DFT results

According to r²SCAN+rVV10, the reaction Fe(CO)5 → Fe(CO)4* + CO (neutral ligand's displacement) on α-cristobalite SiO$_{2}$(101) terminated by 4.9 non-geminal single silanol groups per nm² (cell cross-section 1.63 nm² parallel to the surface) (remark: not checked against measurements) has a forward reaction barrier from the adsorbed state of 1.65 eV, a relative energy of the transition state (zero = separated reactants) of 1.12 eV, an energy barrier of the reverse surface reaction, from adsorbed products of 0.39 eV and a maximum uphill energy along the full pathway through desorption, from any state to any later one of 1.65 eV.